1. BiGa$_2$Sn$_2$ (space group No. 139): DFT (LDA) density of states within about 0.2 eV of the Fermi level 0.583 states/eV per atom
2. La$_5$NS$_4$ (space group No. 166): BLYP density of states within about 0.2 eV of the Fermi level 0.509 states/eV per atom